Calculated properties

compound, symmetry, case, method, density of states within about 0.2 eV of the Fermi energy [states/eV per atom]
IrCo2RuSi4, "Pmmm, orthorhombic", under 15 GPa, r2SCAN, 0.350